Computed values

* SrMgSi (Pnma), +2% [100] uniaxial strain, lateral dimensions fixed: DFT-PBEsol elastic strain energy 2.947 meV/atom, uniaxial normal stress (compression negative) 1.920 GPa
* ZrIrNiSn (R3m), -1.2% [11-20] uniaxial strain: PET-MAD-S 1.6 (machine-learned potential) elastic strain energy -5.534 meV/atom, uniaxial normal stress (compression negative) -0.134 GPa
* ZnRhSi2 (P4/nmm), +4.5% [010] uniaxial strain: DFT-r2SCAN (remark: doubtful) elastic strain energy 9.393 meV/atom
* Zr3HfO8 (Pmm2), +3% [100]/[010] shear strain: DFT-PBEsol elastic strain energy 5.389 meV/atom, τ_shear 5.215 GPa
* rutile germania (P42/mnm), +1% [100] uniaxial strain, lateral dimensions fixed: DFT-PBEsol elastic strain energy 0.654 meV/atom, uniaxial normal stress (compression negative) 2.849 GPa
* Na4Cd4P2BiSb (Pm), +2.25% [100]/[010] shear strain: BEEF-vdW elastic strain energy 0.712 meV/atom, τ_shear 0.370 GPa
* SiO2 (Cc), +1.5% shear strain between [010] and [001]: non-SCC DFTB (tight binding) elastic strain energy 0.225 meV/atom, τ_shear 0.336 GPa
* BaSr2CaS4 (Cmmm), -2% (001) biaxial strain: PET-OMat-S (machine-learned potential) elastic strain energy 7.073 meV/atom, mean in-plane normal stress in the tension-positive convention -2.075 GPa
* YAuSnS3 (Cmcm), -0.75% (001) biaxial strain: PET-MAD-S 1.6+D3(BJ) (machine-learned potential) elastic strain energy 0.763 meV/atom, mean in-plane normal stress in the tension-positive convention -0.704 GPa
* Al5Ga3P4As4 (P1), -4.5% [100] uniaxial strain, lateral dimensions fixed: GFN1-xTB (tight binding) elastic strain energy 16.02 meV/atom, uniaxial normal stress (compression negative) -6.818 GPa
* ZrSe2O6 (P-3m1), +3% biaxial (0001) strain at constant perpendicular cell length: r²SCAN+D3(BJ) (remark: doubtful) elastic strain energy 16.91 meV/atom
* CS2 (P42/mnm), +2.25% biaxial strain in the (001) plane: r²SCAN+D3(BJ) elastic strain energy 0.347 meV/atom, mean in-plane normal stress in the tension-positive convention 0.084 GPa
* Ti2Si5C7 (R3m), -0.75% (0001) biaxial strain: MACE-MPA-0 (machine-learned potential) elastic strain energy 1.737 meV/atom, mean in-plane normal stress in the tension-positive convention -3.299 GPa
* Mn3Co2Ni7 (Pmmm), -0.75% [100] uniaxial strain: PET-OMat-S (machine-learned potential) elastic strain energy 0.226 meV/atom, uniaxial normal stress (compression negative) -0.834 GPa
* Zn2In2S5 (R3m), -0.75% (11-20) biaxial strain: SevenNet-l3i5+D3(BJ) (machine-learned potential) elastic strain energy 0.676 meV/atom, mean in-plane normal stress in the tension-positive convention -0.657 GPa
* InSH (Pm), +1% [001] uniaxial strain: r²SCAN+D3(BJ) elastic strain energy 0.338 meV/atom, uniaxial normal stress (compression negative) 0.558 GPa
* thallium arsenic selenide (R3m), +0.75% [1-100] uniaxial strain: PET-OMAD-S (machine-learned potential) elastic strain energy 0.048 meV/atom, uniaxial normal stress (compression negative) 0.084 GPa
* tantalum arsenide (I41md), -2% [100] uniaxial strain: HISS elastic strain energy 5.000 meV/atom, uniaxial normal stress (compression negative) -3.230 GPa
* TaW5Mo (Fmm2), -4.5% biaxial (001) strain at constant perpendicular cell length: DFT-r2SCAN (remark: doubtful) elastic strain energy 157.6 meV/atom
* copper germanium sulfide (Imm2), +3% (100) biaxial strain: DFT-r2SCAN (remark: doubtful) elastic strain energy 13.67 meV/atom
* TaPd7 (I4/mmm), +3% biaxial (110) strain at constant perpendicular cell length: GFN1-xTB (tight binding) elastic strain energy 28.96 meV/atom, mean in-plane normal stress in the tension-positive convention 9.212 GPa
* BaCu2O2 (I41/amd), +3% biaxial strain in the (110) plane: rigid-ion Morse (force field) (remark: doubtful: it relaxed to a cell whose proportions differ from the given one's by over 8%) elastic strain energy 7.254 meV/atom, mean in-plane normal stress in the tension-positive convention 2.378 GPa
* KAgHgS2 (C2/m), +3% biaxial (010) strain at constant perpendicular cell length: DFT-PBEsol elastic strain energy 5.142 meV/atom, mean in-plane normal stress in the tension-positive convention 1.001 GPa
* Sr2Ni2SnSi3 (Cm), +1.5% [100] uniaxial strain: MACE-MPA-0 (machine-learned potential) elastic strain energy 1.407 meV/atom, uniaxial normal stress (compression negative) 1.480 GPa
* Ge3Si4C3 (R3m), +1.5% uniaxial strain along [11-20]: PET-OMAD-S (machine-learned potential) elastic strain energy 1.431 meV/atom, uniaxial normal stress (compression negative) 2.199 GPa
* HfSn4Se10 (P-3m1), +1.5% (0001) biaxial strain: SevenNet-l3i5+D3(BJ) (machine-learned potential) elastic strain energy 3.573 meV/atom, mean in-plane normal stress in the tension-positive convention 1.425 GPa
* tetragonal TiIr, -2.4% [001] uniaxial strain: DFT-PBEsol (remark: doubtful) elastic strain energy 6.801 meV/atom
* InGa3Al2N6 (R3), -1% (11-20) biaxial strain: PET-OMat-S (machine-learned potential) elastic strain energy 2.546 meV/atom, mean in-plane normal stress in the tension-positive convention -3.459 GPa
* TiTaIrNi5 (Pmm2), -1% (010) biaxial strain: DFT-r2SCAN elastic strain energy 3.069 meV/atom, mean in-plane normal stress in the tension-positive convention -4.069 GPa
* MgZnCo4S8 (F-43m), -3% (111) biaxial strain: DFT-PBEsol elastic strain energy 19.69 meV/atom, mean in-plane normal stress in the tension-positive convention -6.646 GPa
* beta-mercuric sulfide (F-43m), -1.2% [111] uniaxial strain: Stillinger-Weber (force field) elastic strain energy 0.871 meV/atom, uniaxial normal stress (compression negative) -0.918 GPa
* La2Pt4InSi3 (P-4m2), +2% biaxial (001) strain at constant perpendicular cell length: MACE-MPA-0 (machine-learned potential) elastic strain energy 11.04 meV/atom, mean in-plane normal stress in the tension-positive convention 4.290 GPa